Formula & Case & Functional & Si-C distance at the transition state (a bond that the reaction forms) [Å] & Al-H distance at the transition state (a bond that the reaction forms) [Å] & Si-H distance at the transition state (a bond that the reaction breaks) [Å] & Al-C distance at the transition state (a bond that the reaction breaks) [Å] \\
\hline
Si(100)-2×1 slab with the dangling bond of every dimer atom saturated by one H & reaction Si-H* + AlEt3 → Si-Et* + AlHEt2 (ligand's swap with surface hydrogen), 1.18 nm² supercell & r2SCAN+rVV10 & 2.52 & 1.70 & 1.66 & 2.08 \\